DFT results

At the PBEsol ΔSCF on HSE06 geometries level, a Si atom (bonded to 1 O at 1.67 Å and 3 Si at 2.32 to 2.38 Å; 5.4 Å from the defect's centre; 0.8 Å into the Si from the interface) at interstitial H (charge +1; 1.2 Å into the amorphous SiO2 from the interface) in a stack of SiO2-on-silicon system with (111) substrate orientation (remark: atoms' shifts narrowly missed their lab check; one small model of the interface; a lower structure may be missing; the frozen core made Si's shifts 12% too large in test molecules) shows a core-level Si 2p binding-energy shift (relative to the same atom without the defect) of 0.33 eV, an initial-state part of the Si 2p shift (relative to the same atom without the defect) of 0.35 eV and a final-state (screening) part of the Si 2p shift (relative to the same atom without the defect) of -0.02 eV.